Computed values

Ho-211 (CuHo₂BaO₅) / r²SCAN+D4 (remark: 4f moments left out) / spin magnetic moment μ_S on the copper atom 0.63 μ_B